Simulation summary

BaMg$_{2}$Au$_{2}$ (I4/mmm), V$_{\mathrm{Au}}^{0}$ defect, 25-atom cell, from the pure elements / PET-MAD-S 1.6 (machine-learned potential) / defect formation energy: 1.9 eV
TiVGe (P4/nmm), Si$_{\mathrm{Ge}}$ defect, 1 in 8 / r2SCAN / lattice constant a: 3.567 Å / lattice constant c: 7.021 Å / mean distance from the doped site to its 9 nearest neighbours: 2.570 Å / change in volume per atom: -0.500 %